DFT results

| formula | system | functional | remark | ⁷¹Ga QCC (C_Q) [MHz] |
|---|---|---|---|---|
| amorphous Ga-Zn-O with Ga:Zn = 5:1 | Ga atom (bonded to 5 O at 1.87 to 2.04 Å) (the lower in coupling of 2 such), no defects, quench #7 | HSE06 on r²SCAN geometries | such values missed their lab check; a learned potential made the glass | -18.5 |